Calculated properties

With r²SCAN+D3(BJ), we obtain for a 2D sheet of InSbS (space group C2/m) (2 layers) an electron affinity of 3.65 eV.
Calculations on a film with its surfaces parallel to the (001) planes of Rh (about 9 Å thick, with Pt for the outermost Rh) with LDA yield a work function of 5.94 eV.
With PET-OMat-S (machine-learned potential), we obtain for MnRuIrGe (space group F-43m) a lowest optical phonon at the zone centre (negative if imaginary) of 156.8 cm⁻¹.
With HSE06, we obtain for SrMg2Sn2 (space group P4/nmm) (remark: doubtful: it includes the strain energy of another functional's geometry) an energy of formation of -0.46 eV per atom.
With optB86b-vdW, we obtain for ZrTiAg8 (space group C2/m) (remark: doubtful: it includes the strain energy of another functional's geometry) an energy of formation of -0.01 eV per atom.
With HSE06, we obtain for neutral lithium at an interstitial site (Li_{i}) in CdZnIn4O8 (space group C2/m) (28-atom cell) a calculated widest gap near the Fermi level of 1.500 eV and a calculated gap between filled and empty levels of 0.000 eV.
Calculations on N substituting for C (site 2 of 2) in Si7C4Ge3 (space group R3) (25% N) with HSE06 yield a calculated widest gap near the Fermi level of 1.022 eV and a calculated gap between filled and empty levels of 0.000 eV.
Calculations on ZrGe (space group C2/c) with mBEEF yield a density of states within about 0.4 eV of the Fermi level of 0.369 states/eV per atom.